Simulation summary

## yuanjiangite (AuSn), +2% [1$\bar{1}$00] uniaxial strain
PBEsol results
remark: doubtful: the k-mesh, or the interpolation on it, may be too coarse; without LO-TO splitting
highest Γ-point phonon frequency: 164 cm⁻¹

## ZrCu$_{2}$Hg (Fm$\bar{3}$m), in the ZrCu$_{2}$Zn lattice
PBEsol results
remark: without LO-TO splitting
highest Γ-point phonon frequency: 238 cm⁻¹

## CsPS3 (Immm)
PBEsol results
remark: without LO-TO splitting
highest Γ-point phonon frequency: 652 cm⁻¹

## CaCuPtSi$_{2}$ (I$\bar{4}$m2), biaxial ε$_{∥}$ = +2.4%, (001) plane
HSEsol results
remark: without LO-TO splitting
highest Γ-point phonon frequency: 396 cm⁻¹

## Nb$_{7}$Au (P4/mmm)
r2SCAN results
remark: without LO-TO splitting
highest Γ-point phonon frequency: 242 cm⁻¹

## BaAuZn2Si (I4mm)
PBEsol results
remark: without LO-TO splitting
highest Γ-point phonon frequency: 263 cm⁻¹

## Ga$_{7}$P$_{5}$Sb$_{2}$ (R3m), in the In$_{7}$P$_{5}$Sb$_{2}$ lattice
PET-MAD-S 1.6 (machine-learned potential) results
remark: without LO-TO splitting
highest Γ-point phonon frequency: 302 cm⁻¹

## SrLaPSe (R3m), +1.6% biaxial strain in the (0001) plane
PBEsol results
remark: without LO-TO splitting
highest Γ-point phonon frequency: 232 cm⁻¹

## LiPbTeF (P4/nmm), at 6 GPa
PBEsol results
remark: without LO-TO splitting
highest Γ-point phonon frequency: 422 cm⁻¹

## Fe$_{4}$Al$_{3}$ (I4/mmm)
PET-OMat-S (machine-learned potential) results
remark: without LO-TO splitting
highest Γ-point phonon frequency: 368 cm⁻¹

## SrLi2GeS2Se2 (C2), +1% biaxial strain in the (001) plane
PBEsol results
remark: without LO-TO splitting
highest Γ-point phonon frequency: 375 cm⁻¹

## Cd5SSe3Te (R3m)
Stillinger-Weber (force field) results
remark: without LO-TO splitting
highest Γ-point phonon frequency: 351 cm⁻¹

## VCo$_{2}$Zn (P4/mmm), shear strain of +3% between the [110] and [001] directions
r2SCAN results
remark: without LO-TO splitting
highest Γ-point phonon frequency: 295 cm⁻¹

## CsGeTeS$_{2}$ (P1), in the CsSnTeS$_{2}$ lattice
PBEsol results
remark: without LO-TO splitting
highest Γ-point phonon frequency: 406 cm⁻¹

## B2 CoAl (Pm-3m), +2.4% shear strain between [110] and [001]
vdW-DF-cx results
remark: without LO-TO splitting
highest Γ-point phonon frequency: 357 cm⁻¹

## 1T-niobium diselenide, shear strain of +5.4% between the [11$\bar{2}$0] and [0001] directions
HSE06+D3(BJ) results
remark: without LO-TO splitting
highest Γ-point phonon frequency: 336 cm⁻¹

## Ag$_{2}$GeTe$_{2}$S (Cmc2$_{1}$)
r2SCAN results
remark: without LO-TO splitting
highest Γ-point phonon frequency: 314 cm⁻¹

## Ti$_{3}$Se$_{2}$S$_{4}$ (C2/m), at 1 GPa
r2SCAN+D3(BJ) results
remark: without LO-TO splitting
highest Γ-point phonon frequency: 371 cm⁻¹

## NiF3 (Pm-3m)
PBEsol+U results
remark: without LO-TO splitting
highest Γ-point phonon frequency: 564 cm⁻¹

## hcp K (P63/mmc)
PBEsol results
remark: without LO-TO splitting
highest Γ-point phonon frequency: 76 cm⁻¹

## YRuO3 (Pnma), +2.4% biaxial strain in the (010) plane, other dimensions held
MACE-MPA-0 (machine-learned potential) results
remark: without LO-TO splitting
highest Γ-point phonon frequency: 476 cm⁻¹

## MnPd$_{2}$Pb (Fm$\bar{3}$m), in the MnPd$_{2}$Sn lattice
HSE06 results
remark: without LO-TO splitting
highest Γ-point phonon frequency: 181 cm⁻¹

## LiRuF6 (P312), +2.4% biaxial strain in the (0001) plane
HSE06 results
remark: without LO-TO splitting
highest Γ-point phonon frequency: 670 cm⁻¹

## In$_{2}$AlGaSe$_{4}$ (I$\bar{4}$2m)
PBEsol results
remark: without LO-TO splitting
highest Γ-point phonon frequency: 382 cm⁻¹